Simulation summary

We ran PBEsol (partly with r²SCAN force constants) + T-matrix and Boltzmann transport on copper replacing carbon in 4H-SiC (4H polytype, quasi-cubic (k) C site, charge +3, Cu relaxed off the site, no free-carrier scattering, 1e20 defects/cm³, averaged over directions) (remark: the same calculation in r2SCAN missed its lab check on dopants that give free carriers; may not be converged in the phonon mesh; from a small supercell, whose images affect the defect strongly) and found that its lattice thermal conductivity at 300 K (with only the defect's mass change) is 209 W/(m K).